Calculated properties

When a sheet of GeSnSe4 (on the lattice of HfSnSe4) is calculated with LDA (remark: doubtful: the gap is so narrow that the bands may be crossed or inverted), the calculated bandgap energy is 0.09 eV.